Relaxed structures from a DFT study of an N dangling bond (backed by three Ga) near the interface of HfO2 on GaN(0001)

They can include metastable forms and reference structures, such as a clean host or a free molecule. Learned potentials proposed many of the starting structures, and made any amorphous part.

A reaction's end (Ga75H6Hf36N75O73), relaxed in r2SCAN:
265
Lattice="11.4785 0 0 -0.4415 11.47 0 0.3635 -0.1144 23.3649" pbc="T T T"
N 6.719 0.422 0.071
N 8.955 2.595 0.084
N 5.766 3.377 0.096
N 2.564 3.971 0.112
N 4.897 6.369 0.102
N 1.834 7.021 0.131
N 10.253 7.869 0.099
N 0.997 10.248 0.11
N 0.571 1.582 0.184
N 10.979 4.724 0.153
N 6.999 8.635 0.202
N 4.166 9.343 0.208
N 8.015 5.643 0.285
N 9.329 10.922 0.326
N 3.669 0.971 0.368
Ga 4.365 4.562 0.733
Ga 0.558 8.427 0.702
Ga 8.817 9.074 0.72
Ga 8.481 0.841 0.781
Ga 10.736 2.903 0.822
Ga 7.545 3.787 0.771
Ga 1.263 5.26 0.799
Ga 9.838 6.11 0.838
Ga 5.841 10.081 0.836
Ga 2.799 10.59 0.765
Ga 5.394 1.622 0.867
Ga 2.247 2.195 0.896
Ga 6.631 6.86 0.942
Ga 3.556 7.6 0.877
Ga -0.337 11.379 0.987
N 4.441 4.573 2.727
N 0.515 8.389 2.706
N 8.883 9.132 2.722
N 8.469 0.759 2.751
N 5.38 1.536 2.803
N 2.269 2.254 2.832
N 10.68 3 2.791
N 7.576 3.812 2.752
N 1.358 5.315 2.763
N 9.78 6.099 2.788
N 6.663 6.854 2.847
N 3.578 7.616 2.808
N 5.827 9.973 2.793
N 2.73 10.662 2.759
N -0.374 11.41 2.884
Ga 6.713 0.27 3.427
Ga 3.611 0.974 3.406
Ga 8.902 2.532 3.408
Ga 5.798 3.331 3.392
Ga 2.695 4.055 3.407
Ga 11.086 4.798 3.415
Ga 8.019 5.585 3.428
Ga 4.887 6.333 3.429
Ga 1.798 7.102 3.398
Ga 10.226 7.894 3.385
Ga 7.131 8.664 3.409
Ga 4.058 9.414 3.4
Ga 0.983 10.135 3.426
Ga 9.308 10.909 3.411
Ga 0.505 1.743 3.464
N 5.806 3.308 5.35
N 6.704 0.236 5.371
N 3.603 0.986 5.359
N 0.499 1.757 5.405
N 8.901 2.524 5.374
N 2.705 4.061 5.366
N 11.093 4.814 5.379
N 8.013 5.591 5.381
N 4.91 6.352 5.376
N 1.814 7.108 5.364
N 10.218 7.883 5.357
N 7.133 8.646 5.368
N 4.048 9.4 5.361
N 0.955 10.155 5.381
N 9.326 10.923 5.367
Ga 8.464 0.735 6.014
Ga 5.373 1.509 5.969
Ga 2.277 2.264 5.985
Ga 10.66 3.038 6.035
Ga 7.575 3.802 5.995
Ga 4.475 4.569 5.991
Ga 1.378 5.329 6.012
Ga 9.781 6.103 6.012
Ga 6.679 6.869 6.008
Ga 3.581 7.625 6.001
Ga 0.495 8.378 6.02
Ga 8.892 9.147 6.023
Ga 5.809 9.917 6
Ga 2.724 10.671 5.997
Ga 11.095 11.432 5.998
N 5.383 1.492 7.91
N 2.28 2.266 7.931
N 7.585 3.796 7.949
N 4.487 4.57 7.936
N 2.717 10.674 7.946
N 11.536 -0.02 7.953
N 8.468 0.72 7.969
N 10.671 3.044 8.009
N 1.38 5.33 7.98
N 9.776 6.1 7.978
N 6.675 6.873 7.97
N 3.577 7.623 7.964
N 0.486 8.379 7.981
N 8.892 9.153 7.982
N 5.803 9.909 7.951
Ga 3.619 0.998 8.54
Ga 5.805 3.272 8.533
Ga 6.69 0.214 8.585
Ga 0.533 1.747 8.598
Ga 8.892 2.502 8.584
Ga 2.728 4.045 8.55
Ga 11.095 4.845 8.643
Ga 8.001 5.593 8.583
Ga 4.904 6.353 8.597
Ga 1.818 7.117 8.614
Ga 10.194 7.88 8.65
Ga 7.126 8.661 8.636
Ga 4.044 9.407 8.596
Ga 0.94 10.179 8.568
Ga 9.354 10.924 8.641
N 6.697 0.201 10.531
N 3.643 1.005 10.465
N 5.81 3.253 10.459
N 2.763 4.033 10.489
N 7.976 5.587 10.533
N 0.933 10.194 10.504
N 0.565 1.76 10.574
N 8.892 2.481 10.556
N 4.877 6.354 10.565
N 1.796 7.114 10.6
N 10.182 7.878 10.61
N 7.115 8.679 10.591
N 4.029 9.414 10.551
N 9.378 10.93 10.607
N 11.104 4.856 10.658
Ga 7.545 3.782 11.045
Ga 2.369 2.263 11.133
Ga 10.674 3.026 11.075
Ga 4.525 4.527 11.124
Ga 1.469 5.274 11.148
Ga 6.667 6.895 11.144
Ga 0.464 8.446 11.128
Ga 2.705 10.714 11.084
Ga 8.441 0.665 11.164
Ga 5.395 1.491 11.164
Ga 3.565 7.655 11.194
Ga 11.577 -0.024 11.262
Ga 9.698 6.118 11.3
Ga 5.769 9.94 11.269
Ga 8.876 9.158 11.353
O 10.598 2.8 12.927
O 7.506 3.674 12.912
O 4.811 4.228 12.948
H 8.852 9.249 12.903
O 2.499 11.019 12.867
O 5.37 1.281 12.968
O 2.508 2.382 13.027
O 2.079 5.262 12.957
O 6.408 6.907 12.985
O 0.618 8.626 13.003
O 0.328 0.084 13.133
O 8.312 0.602 13.085
O 9.236 6.239 13.071
O 3.385 7.877 13.079
O 5.632 9.933 13.129
Hf 8.807 2.468 13.887
Hf 1.539 7.046 13.89
Hf 0.699 1.935 13.989
Hf 6.46 5.111 14.08
Hf 3.915 0.819 14.162
Hf 5.134 8.045 14.185
Hf 1.225 10.196 14.345
Hf 3.373 4.353 14.356
O 4.71 6.047 14.611
Hf 6.879 11.084 14.615
O 11.443 5.98 14.676
O 8.951 4.111 15.033
Hf 9.435 6.196 15.008
O 6.818 9.005 14.969
O 1.875 0.808 15.16
O 1.488 3.412 15.211
O 3.079 10.449 15.176
O 10.454 1.855 15.37
O 2.424 5.919 15.432
O 5.564 0.38 15.539
O 7.732 1.702 15.484
O 3.985 2.521 15.46
O 1.453 8.281 15.479
O 7.436 6.319 15.576
O 5.999 4.099 15.748
O 11.325 10.168 15.805
O 8.541 10.732 15.87
O 4.295 8.385 16.117
O 9.697 7.947 16.22
Hf 0.704 4.957 16.33
Hf 10.701 0.181 16.68
Hf 5.994 2.225 16.659
Hf 7.832 8.84 16.652
O 9.989 5.269 16.843
Hf 9.385 3.158 16.876
Hf 4.195 10.397 16.865
Hf 2.52 2.212 17.045
Hf 2.982 7.138 17.006
O 6.238 10.152 17.136
Hf -0.006 8.592 17.187
O 4.654 5.858 17.306
O 2.433 4.343 17.367
Hf 6.674 5.461 17.418
O 0.83 1.228 17.546
O 7.54 3.469 17.519
O 0.737 6.602 17.508
O 3.539 0.516 17.718
O 11.375 3.648 17.66
O 6.903 7.496 17.905
O 2.057 8.913 17.863
O 9.795 1.456 18.032
O 4.44 2.834 18.101
O 10.638 10.211 18.194
O 6.102 0.9 18.311
O 8.209 9.561 18.662
Hf 3.835 4.737 18.802
O 8.428 5.784 18.809
Hf 10.4 5.602 18.866
O 4.43 9.824 18.852
O 3.073 6.724 19.068
O 10.435 7.643 19.108
Hf 11.523 2.262 19.208
Hf 6.383 10.543 19.163
H 7.613 1.958 19.302
O 2.145 2.709 19.325
O 5.876 4.855 19.264
Hf 4.328 1.181 19.617
H 8.006 2.472 19.671
O 10.046 3.704 19.674
Hf 7.926 7.573 19.709
Hf 2.851 8.933 19.718
Hf 9.647 10.459 19.964
O 11.395 0.562 20.317
O 6.439 8.906 20.428
O 2.341 10.719 20.364
O 8.371 0.069 20.494
O 5.725 0.08 20.724
O 5.55 2.53 20.708
O 1.344 5.12 20.725
O 1.347 7.897 20.835
O 3.887 4.714 20.958
O 9.041 8.724 21.005
O 10.064 5.908 21.069
O 3.997 7.923 21.128
Hf 6.13 4.454 21.207
O 6.895 6.471 21.178
O 2.963 1.488 21.338
O 11.684 2.852 21.299
Hf 10.844 7.827 21.305
O 11.167 9.861 21.258
Hf 2.143 3.345 21.434
O 7.932 3.555 21.39
Hf 2.624 6.441 21.417
Hf 7.105 1.346 21.474
Hf 1.439 -0.052 21.622
Hf 10.003 3.948 21.704
Hf 5.781 8.03 22.059
H 3.985 0.961 22.714
H 8.28 5.75 22.656
H 9.79 10.815 22.679

A reaction's end (Ga75H6Hf36N75O73), relaxed in r2SCAN:
265
Lattice="11.4785 0 0 -0.4415 11.47 0 0.3635 -0.1144 23.3649" pbc="T T T"
N 6.729 0.522 0.065
N 8.974 2.783 0.058
N 5.839 3.557 0.086
N 2.614 4.15 0.104
N 10.297 7.99 0.088
N 1.008 10.389 0.078
N 0.614 1.896 0.167
N 11.141 4.903 0.194
N 8.111 6.156 0.227
N 7.02 8.802 0.22
N 4.163 9.491 0.242
N 9.38 11.089 0.247
N 4.894 6.574 0.274
N 1.887 7.142 0.256
N 3.688 1.141 0.382
Ga 8.508 0.969 0.736
Ga 4.426 4.741 0.722
Ga 0.584 8.548 0.7
Ga 8.87 9.22 0.702
Ga 5.42 1.762 0.839
Ga 10.735 3.154 0.814
Ga 2.811 10.749 0.763
Ga 0.153 0.151 0.894
Ga 7.539 3.707 0.885
Ga 1.347 5.397 0.937
Ga 9.977 6.226 0.861
Ga 5.847 10.203 0.861
Ga 2.307 2.386 0.962
Ga 6.595 7.078 1.045
Ga 3.559 7.782 0.988
N 8.494 0.886 2.715
N 4.475 4.692 2.744
N 0.535 8.516 2.717
N 8.914 9.262 2.708
N 0.097 0.092 2.808
N 5.413 1.662 2.785
N 10.694 3.137 2.799
N 7.606 3.933 2.78
N 9.82 6.214 2.807
N 5.846 10.092 2.816
N 2.746 10.791 2.759
N 2.303 2.388 2.872
N 1.404 5.435 2.871
N 6.694 6.984 2.92
N 3.6 7.755 2.902
Ga 6.742 0.39 3.426
Ga 3.642 1.09 3.417
Ga 8.946 2.634 3.436
Ga 5.804 3.447 3.424
Ga 10.251 8.018 3.395
Ga 7.167 8.803 3.443
Ga 4.077 9.551 3.442
Ga 0.99 10.271 3.411
Ga 9.349 11.038 3.382
Ga 0.522 1.874 3.463
Ga 2.744 4.179 3.468
Ga 11.116 4.914 3.464
Ga 8.061 5.717 3.451
Ga 4.907 6.449 3.473
Ga 1.816 7.239 3.454
N 9.349 11.016 5.345
N 6.726 0.328 5.367
N 3.626 1.074 5.364
N 0.514 1.847 5.402
N 8.921 2.607 5.385
N 5.828 3.393 5.366
N 2.733 4.147 5.41
N 11.109 4.9 5.415
N 8.035 5.675 5.396
N 4.931 6.438 5.412
N 1.826 7.204 5.407
N 10.23 7.972 5.365
N 7.155 8.743 5.391
N 4.066 9.501 5.39
N 0.963 10.252 5.371
Ga 11.55 0.053 6.007
Ga 8.483 0.813 6.024
Ga 5.394 1.589 5.986
Ga 2.293 2.344 5.999
Ga 7.598 3.885 6.015
Ga 4.502 4.654 6.026
Ga 1.395 5.415 6.041
Ga 9.799 6.19 6.039
Ga 6.703 6.957 6.029
Ga 3.599 7.717 6.024
Ga 0.503 8.473 6.035
Ga 8.915 9.241 6.037
Ga 5.828 10.011 6.022
Ga 2.731 10.759 6.009
Ga 10.68 3.12 6.06
N 5.395 1.542 7.919
N 2.286 2.313 7.937
N 11.54 0.035 7.959
N 8.474 0.77 7.972
N 10.68 3.094 8.024
N 7.601 3.846 7.959
N 4.505 4.619 7.956
N 1.389 5.377 7.999
N 9.787 6.151 7.997
N 6.693 6.927 7.987
N 3.588 7.678 7.978
N 0.488 8.431 7.988
N 8.903 9.209 7.993
N 5.814 9.966 7.966
N 2.719 10.724 7.951
Ga 3.627 1.046 8.546
Ga 5.823 3.318 8.55
Ga 6.7 0.266 8.61
Ga 0.54 1.797 8.619
Ga 8.903 2.544 8.604
Ga 2.741 4.089 8.559
Ga 8.014 5.638 8.608
Ga 4.916 6.405 8.608
Ga 1.825 7.165 8.618
Ga 4.053 9.459 8.608
Ga 0.943 10.226 8.576
Ga 11.102 4.89 8.669
Ga 10.198 7.928 8.67
Ga 7.135 8.715 8.657
Ga 9.357 10.977 8.659
N 3.643 1.022 10.46
N 5.824 3.273 10.465
N 2.775 4.043 10.487
N 0.928 10.2 10.504
N 6.693 0.224 10.552
N 0.564 1.78 10.59
N 8.896 2.487 10.563
N 7.984 5.597 10.553
N 4.88 6.377 10.564
N 1.796 7.121 10.588
N 10.177 7.889 10.627
N 7.114 8.703 10.609
N 4.03 9.433 10.557
N 9.369 10.95 10.618
N 11.105 4.867 10.681
Ga 2.375 2.276 11.14
Ga 10.664 3.038 11.114
Ga 7.559 3.785 11.075
Ga 4.534 4.548 11.123
Ga 1.48 5.279 11.146
Ga 6.67 6.909 11.146
Ga 0.467 8.444 11.132
Ga 2.703 10.731 11.076
Ga 8.431 0.676 11.21
Ga 5.388 1.518 11.177
Ga 3.557 7.669 11.189
Ga 11.574 -0.016 11.253
Ga 9.699 6.127 11.333
Ga 5.761 9.962 11.301
Ga 8.877 9.176 11.372
O 7.529 3.609 12.931
O 4.837 4.199 12.93
O 2.1 5.207 12.941
H 8.868 9.237 12.92
O 2.474 10.99 12.854
O 5.305 1.292 12.968
O 2.509 2.338 13.025
O 10.557 2.758 12.954
O 6.409 6.843 12.974
O 0.611 8.537 13.002
O 0.311 0.029 13.117
O 8.259 0.543 13.128
O 9.24 6.159 13.116
O 3.358 7.818 13.065
O 5.595 9.913 13.152
Hf 1.522 6.944 13.906
Hf 0.673 1.877 13.98
Hf 8.785 2.366 13.971
Hf 6.483 5.057 14.061
Hf 3.882 0.781 14.171
Hf 5.098 7.966 14.163
Hf 3.394 4.255 14.347
Hf 1.203 10.118 14.305
O 4.734 5.987 14.622
O 11.46 5.85 14.688
Hf 6.84 10.97 14.698
O 6.805 8.864 14.912
Hf 9.473 6.016 15.043
O 8.878 4.005 15.13
O 3.04 10.356 15.128
O 1.831 0.734 15.153
O 1.543 3.34 15.152
O 10.427 1.71 15.334
O 2.439 5.779 15.435
O 5.499 0.335 15.531
O 3.945 2.465 15.507
O 1.474 8.167 15.478
O 7.716 1.577 15.573
O 7.464 6.272 15.598
O 5.997 4.011 15.711
O 11.288 10.008 15.737
O 8.523 10.522 15.838
O 4.263 8.282 16.074
O 9.686 7.74 16.293
Hf 0.743 4.782 16.362
Hf 10.658 0.015 16.594
Hf 7.787 8.609 16.592
Hf 5.918 2.14 16.701
Hf 4.121 10.299 16.811
O 10.128 5.012 16.874
Hf 9.333 3.005 17.013
Hf 2.985 7.025 16.973
O 6.202 10.113 16.983
Hf 2.37 2.111 17.075
Hf 0.025 8.492 17.176
Hf 6.577 5.351 17.345
O 4.58 5.677 17.302
O 11.611 3.157 17.375
O 2.377 4.265 17.533
O 0.725 6.478 17.488
O 0.823 0.817 17.569
O 7.474 3.37 17.563
O 3.532 0.426 17.652
O 6.682 7.404 17.858
O 2.015 8.798 17.857
O 9.739 1.232 18.007
O 10.524 10.062 18.128
O 4.359 2.768 18.164
O 6.07 0.845 18.347
O 8.099 9.373 18.598
O 8.429 5.872 18.742
O 4.407 9.576 18.734
Hf 10.379 5.72 18.776
Hf 3.8 4.699 18.954
O 3.161 6.71 19.034
Hf 6.29 10.452 19.026
Hf 11.475 1.997 19.079
O 10.69 7.672 19.104
O 9.982 3.605 19.214
O 5.934 4.722 19.19
O 2.079 2.256 19.292
Hf 4.157 1.138 19.578
Hf 7.631 7.511 19.701
Hf 2.861 8.708 19.696
Hf 9.578 10.224 19.886
O 2.307 10.565 20.227
O 11.251 0.396 20.359
O 7.821 11.338 20.367
O 6.328 8.934 20.453
O 1.951 4.754 20.565
O 5.074 11.35 20.612
O 5.369 2.389 20.794
O 7.91 2.768 20.859
O 10.267 5.669 20.893
O 1.404 7.562 20.913
O 9.005 8.451 20.906
O 11.455 2.817 21.119
Hf 6.26 4.26 21.083
O 4.348 4.961 21.108
O 11.181 9.639 21.133
O 6.72 6.495 21.201
Hf 6.939 1.047 21.345
Hf 9.647 3.705 21.268
Hf 10.901 7.648 21.269
O 3.95 7.861 21.252
O 2.82 1.341 21.406
Hf 0.983 11.188 21.46
Hf 1.857 3.08 21.641
Hf 2.811 6.254 21.653
H 8.069 4.74 21.768
Hf 5.744 8.085 22.116
H 9.792 11.008 22.595
H 3.939 1.106 22.73
H 8.218 5.317 22.874
H 8.574 6.776 22.88

A reaction's end (Ga75H6Hf36N75O73), relaxed in r2SCAN:
265
Lattice="11.4785 0 0 -0.4415 11.47 0 0.3635 -0.1144 23.3649" pbc="T T T"
N 6.72 0.391 0.088
N 8.973 2.567 0.086
N 5.794 3.312 0.092
N 2.582 3.94 0.134
N 4.906 6.358 0.129
N 1.83 6.996 0.098
N 10.25 7.868 0.105
N 0.999 10.229 0.103
N 0.57 1.559 0.182
N 10.999 4.695 0.16
N 7.009 8.602 0.193
N 4.165 9.321 0.229
N 7.999 5.569 0.33
N 9.334 10.898 0.331
N 3.675 0.939 0.394
Ga 4.399 4.535 0.711
Ga 0.559 8.403 0.693
Ga 8.486 0.815 0.779
Ga 10.745 2.885 0.834
Ga 7.556 3.725 0.807
Ga 1.278 5.242 0.797
Ga 9.846 6.082 0.821
Ga 8.817 9.067 0.762
Ga 5.847 10.056 0.842
Ga 2.796 10.562 0.778
Ga 5.4 1.581 0.9
Ga 2.249 2.164 0.905
Ga 3.553 7.566 0.878
Ga 6.621 6.837 0.95
Ga -0.337 11.357 0.989
N 4.454 4.546 2.72
N 0.517 8.368 2.703
N 8.884 9.113 2.744
N 8.474 0.736 2.756
N 5.383 1.51 2.829
N 2.271 2.231 2.84
N 10.683 2.978 2.801
N 7.581 3.778 2.778
N 1.365 5.297 2.761
N 9.782 6.078 2.778
N 3.577 7.593 2.811
N 5.832 9.947 2.799
N 2.729 10.639 2.77
N 6.67 6.833 2.857
N -0.372 11.39 2.887
Ga 6.72 0.244 3.438
Ga 3.61 0.951 3.418
Ga 8.908 2.505 3.424
Ga 5.8 3.308 3.408
Ga 2.704 4.036 3.401
Ga 11.091 4.78 3.413
Ga 8.024 5.561 3.43
Ga 4.89 6.308 3.427
Ga 1.8 7.083 3.403
Ga 10.23 7.869 3.386
Ga 7.131 8.639 3.425
Ga 4.06 9.39 3.403
Ga 0.982 10.112 3.432
Ga 9.312 10.893 3.422
Ga 0.508 1.723 3.473
N 6.707 0.219 5.381
N 3.603 0.971 5.369
N 0.499 1.742 5.412
N 8.903 2.507 5.387
N 5.806 3.293 5.363
N 2.707 4.048 5.365
N 11.093 4.8 5.379
N 8.015 5.575 5.385
N 4.911 6.336 5.377
N 1.813 7.095 5.368
N 10.218 7.867 5.359
N 7.134 8.63 5.38
N 4.049 9.385 5.364
N 0.953 10.139 5.387
N 9.327 10.908 5.377
Ga 8.466 0.72 6.027
Ga 5.375 1.494 5.976
Ga 2.278 2.253 5.987
Ga 10.662 3.026 6.041
Ga 7.577 3.788 6.003
Ga 4.475 4.556 5.997
Ga 1.378 5.314 6.012
Ga 9.781 6.088 6.017
Ga 6.679 6.851 6.013
Ga 3.583 7.61 6.002
Ga 0.494 8.363 6.025
Ga 8.894 9.132 6.03
Ga 5.809 9.902 6.008
Ga 2.723 10.655 6
Ga 11.095 11.419 6.007
N 5.385 1.485 7.916
N 2.277 2.262 7.933
N 4.485 4.563 7.941
N 2.715 10.666 7.949
N 11.533 -0.026 7.96
N 8.467 0.713 7.979
N 10.668 3.038 8.015
N 7.585 3.79 7.956
N 1.376 5.323 7.982
N 9.773 6.093 7.983
N 6.674 6.864 7.977
N 3.576 7.615 7.965
N 0.482 8.371 7.985
N 8.892 9.145 7.99
N 5.801 9.901 7.957
Ga 3.617 0.993 8.536
Ga 5.806 3.267 8.539
Ga 6.69 0.207 8.591
Ga 0.53 1.742 8.601
Ga 8.889 2.496 8.594
Ga 2.725 4.04 8.553
Ga 11.09 4.839 8.647
Ga 8 5.585 8.595
Ga 4.902 6.347 8.601
Ga 1.816 7.111 8.613
Ga 7.125 8.653 8.641
Ga 4.042 9.398 8.597
Ga 0.938 10.172 8.569
Ga 10.191 7.87 8.658
Ga 9.351 10.918 8.652
N 6.696 0.2 10.537
N 3.639 1.01 10.459
N 5.81 3.256 10.465
N 2.756 4.037 10.491
N 7.973 5.585 10.547
N 0.929 10.194 10.505
N 0.56 1.763 10.575
N 8.886 2.481 10.567
N 4.872 6.355 10.569
N 1.791 7.115 10.597
N 10.177 7.874 10.62
N 7.112 8.678 10.595
N 4.026 9.412 10.552
N 9.373 10.931 10.619
N 11.095 4.856 10.662
Ga 2.365 2.265 11.133
Ga 10.667 3.026 11.081
Ga 7.542 3.782 11.069
Ga 4.52 4.527 11.125
Ga 1.459 5.278 11.142
Ga 6.661 6.895 11.147
Ga 0.46 8.446 11.125
Ga 2.705 10.718 11.072
Ga 8.436 0.668 11.182
Ga 5.392 1.493 11.155
Ga 3.557 7.655 11.199
Ga 11.575 -0.02 11.261
Ga 9.691 6.116 11.322
Ga 5.765 9.941 11.271
Ga 8.872 9.156 11.362
O 2.501 11.054 12.849
O 10.591 2.812 12.934
O 7.506 3.688 12.941
H 8.848 9.242 12.912
O 5.37 1.302 12.958
O 2.501 2.407 13.025
O 4.795 4.239 12.951
O 2.044 5.277 12.958
O 6.399 6.919 12.989
O 0.617 8.634 13
O 0.334 0.1 13.128
O 8.298 0.621 13.105
O 9.236 6.223 13.099
O 3.37 7.883 13.082
O 5.619 9.941 13.129
Hf 8.812 2.481 13.918
Hf 1.516 7.05 13.899
Hf 0.692 1.957 13.995
Hf 6.429 5.125 14.09
Hf 3.918 0.855 14.154
Hf 5.133 8.067 14.171
Hf 3.337 4.368 14.345
Hf 1.24 10.22 14.309
O 4.683 6.057 14.613
Hf 6.873 11.109 14.64
O 11.423 6.012 14.721
Hf 9.407 6.178 15.042
O 6.814 9.029 14.971
O 8.977 4.097 15.084
O 3.095 10.461 15.14
O 1.881 0.824 15.151
O 1.472 3.444 15.208
O 10.464 1.835 15.367
O 3.972 2.57 15.435
O 5.558 0.431 15.529
O 7.759 1.723 15.54
O 2.396 5.929 15.456
O 1.461 8.301 15.478
O 7.414 6.327 15.575
O 6.027 4.123 15.779
O 11.316 10.174 15.752
O 8.553 10.747 15.854
O 4.312 8.405 16.106
O 9.682 7.955 16.236
Hf 0.671 4.977 16.373
Hf 7.84 8.896 16.646
Hf 10.729 0.194 16.662
Hf 5.982 2.259 16.698
Hf 4.195 10.427 16.838
Hf 9.348 3.122 16.94
O 9.934 5.257 16.911
Hf 2.524 2.233 17.021
Hf 3.014 7.172 16.985
Hf 0.009 8.625 17.113
O 6.229 10.219 17.112
O 4.609 5.858 17.308
O 2.371 4.359 17.413
Hf 6.636 5.47 17.442
O 0.862 1.185 17.548
O 7.517 3.472 17.605
O 11.381 3.555 17.567
O 0.637 6.636 17.571
O 3.565 0.545 17.652
O 2.046 8.947 17.837
O 6.923 7.529 17.896
O 9.819 1.39 18.066
O 4.43 2.899 18.06
O 10.655 10.188 18.178
O 6.082 0.96 18.337
O 8.173 9.663 18.636
O 4.415 9.849 18.828
Hf 3.725 4.777 18.861
Hf 10.328 5.632 18.913
O 8.356 5.788 18.951
O 3.126 6.834 19.052
Hf 11.599 2.278 19.182
O 5.803 4.876 19.231
O 10.168 7.641 19.235
Hf 6.354 10.641 19.165
O 2.279 2.54 19.291
Hf 4.277 1.236 19.582
O 10.062 3.662 19.609
Hf 7.905 7.693 19.681
Hf 2.829 8.993 19.686
Hf 9.625 10.611 19.907
O 1.707 4.995 20.331
O 2.317 10.784 20.317
O 8.31 0.264 20.403
O 11.382 0.661 20.377
O 6.411 8.988 20.45
O 5.666 0.113 20.735
O 5.526 2.561 20.662
O 1.253 7.856 20.768
O 8.999 9.011 20.985
Hf 6.157 4.475 21.12
O 4 4.757 21.065
O 10.427 5.777 21.073
O 6.785 6.516 21.113
O 3.927 7.973 21.155
O 11.208 9.916 21.178
O 0.323 2.959 21.258
O 7.942 3.461 21.29
Hf 2.587 6.485 21.347
Hf 10.753 7.933 21.292
O 2.994 1.493 21.399
Hf 7.037 1.391 21.508
Hf 2.279 3.349 21.457
Hf 1.443 -0.024 21.639
Hf 10.044 3.87 21.659
H 8.937 6.778 21.813
Hf 5.742 8.049 22.045
H 8.645 7.388 22.129
H 4.008 0.925 22.74
H 8.204 5.577 22.697
H 9.781 10.76 22.682
